Q: What does DFT-LDA give for a Bi-for-W substitution in scheelite-type BaO₄W [I4₁/a] (1 of 4 replaced)?
A: The total spin moment per cell is 1.001 Bohr magnetons and the largest single-site spin moment (m_max) is 0.183 Bohr magnetons.

Task: estimate the DFT (PBEsol) result for a Pr-for-La substitution in orthorhombic GaLaO₃ [Pnma] (1 of 8 replaced).
Answer: total spin moment per cell 2 Bohr magnetons and largest single-site spin moment (m_max) 1.893 Bohr magnetons